Computed values

ωB97M-V//ωB97X-D3(BJ) gives gaseous Hf(NHMe)(NMe2)3 (name: tris(dimethylamido)(methylamido)hafnium) (remark: the ion is at best metastable) a proportion of Hf 5d character in the extra electron's orbital in the optimised anion structure of 42 %, a proportion of Hf 6s character in the extra electron's orbital in the optimised anion structure of 23 %, a proportion of the additional electron's orbital in the relaxed negative ion not described by the free atoms' occupied shells of 22 % and a r_rms (added-electron orbital, anion at its optimized geometry) of 2.5 Å.